Crystal; Case; Theory; Remark; [E(P↑) − E(P↓)]/A [J/m²]
a shorted capacitor of polar (Pca21) Hf0.5Zr0.5O2 (111) between Pt(111) electrodes; 6 cation planes thick, ordered alloy, fcc Pt strained to fit the film, abrupt single-domain model, polarization counted from cubic fluorite, with Nb in place of all the outermost cations and 1/2 O added for each outermost cation at its top interface; PBEsol with a finer k-mesh on r2SCAN+rVV10 geometries; "not checked against measurements; an electrode reconstructed"; 0.08
a shorted capacitor of tetragonal (P4mm) PbZr0.5Ti0.5O3 (001) between Pd(001) electrodes; 16 cation planes thick, ending in (Zr,Ti)O2 below and PbO above, ordered alloy, fcc Pd strained to fit the film, single domain; spin-polarized r2SCAN+rVV10 on geometries relaxed without spin; "not checked against measurements; an interface reacted"; -1.08